| crystal | symmetry | case | method | result | observed |
|---|---|---|---|---|---|
| monoclinic ZnCu₂SiTe₂S₂ | C2, #5 | - | HSE06+D3 | theoretical band-gap energy 1.99 eV | - |
| triclinic WTi₃Bi₆O₁₈ | P1, #1 | - | r²SCAN | energy of the self-trapped hole level above the valence band maximum 1.07 eV; self-trapping energy EST of a hole 0.42 eV | - |
| LaMoO4 | C2/c | - | r²SCAN | compression modulus 127 GPa | - |
| Mg2Al2Po5 | C2 | elements: metals | r²SCAN | lowest energy change on exchanging the positions of two dissimilar atoms 0.19 eV | - |
| tetragonal ferrous aluminate | I4₁/amd, #141 | - | r²SCAN | density 4.29 g/cm³; signed distance to the hull of all other phases (positive above) 49 meV atom⁻¹; cohesive energy per atom 6.04 eV/atom | FeAl2O4 (hercynite, Fd-3m): density 4.3 g/cm³ |
| orthorhombic AlPdMg | Imma, #74 | (100) face | r²SCAN | surface formation energy 1.42 J/m2 | - |
| Ag12Zn11In12OsSe36 | Cm | - | r2SCAN+rVV10 | heat of formation -0.53 eV/atom | - |
| rhombohedral Y₄As₃ | R-3m, #166 | - | r²SCAN | heat of formation -1.51 eV/atom | - |
| orthorhombic AlMoHf | Imma, #74 | (213) face | r²SCAN | surface formation energy 2.34 J/m2 | - |
| triclinic InLa₉Te₁₄ | P1, #1 | - | r2SCAN+rVV10 | net magnetization 0.00 μB/atom | - |
| rhombohedral V₃N₂ | R-3c, #167 | (11-23) face | r²SCAN | workfunction 4.29 eV | - |
| triclinic Sn₁₆Zn₁₅ReSb₁₆P₁₆ | P1, #1 | - | r2SCAN+rVV10 | density 5.42 g/cm³; signed distance to the hull of all other phases (positive above) 71 meV atom⁻¹; cohesive energy per atom 3.08 eV/atom; N(EF) 0.14 per eV per atom | - |
| tetragonal ScCuBa₂O₄ | P4/mmm, #123 | - | r2SCAN+U+rVV10 | density 5.53 g/cm³; signed distance to the hull of all other phases (positive above) -38 meV atom⁻¹ | - |
| zinc-blende gallium mononitride | F-43m, #216 | - | the study of doping limits (r2SCAN, against HSE06's band edges) | n-type doping limit (E_CBM − EF) -1.51 eV; p-type Fermi-level pinning energy above the valence-band maximum 0.10 eV; lesser of the p-type doping limit above EV and the n-type doping limit below EC -1.51 eV | - |
| Ti4MoC5 | P63/mmc | temperature: 300 | a constant relaxation time in r2SCAN with spin-orbit coupling | undoped Seebeck coefficient at 300 K -65 μV K⁻¹ | - |
| CaFe2O4-type V₂NaO₄ | - | - | r2SCAN+U | compression modulus 156 GPa | - |